Within DFT (PBEsol), WNi<sub>4</sub> intermetallic (C2/m, #12) is found to have a bulk modulus K of 230 GPa.